{"formula": "ordered W0.75Mo0.25(0 1 0) slab", "sg": "Immm, orthorhombic", "case": "8.9 Å film", "xc": "GGA-PBE", "remark": "doubtful: it includes the strain energy of another functional's geometry", "surface energy per unit area [J/m²]": 3.3}
{"formula": "aluminum gallium oxide AlGaO3", "sg": "R-3, rhombohedral", "case": "(0001) facet, 13.3 Å film", "xc": "GGA-PBEsol", "surface energy per unit area [J/m²]": 1.1}
{"formula": "delafossite silver chromium dioxide(10-10) slab", "case": "5.2 Å film", "xc": "optB88-vdW", "remark": "not the ground state; doubtful: it includes the strain energy of another functional's geometry", "surface energy per unit area [J/m²]": 1.8}
{"formula": "MoGeSi", "sg": "I4mm", "case": "(110) surface, 9.2 Å film", "xc": "GGA-PBEsol", "surface energy per unit area [J/m²]": 2.2}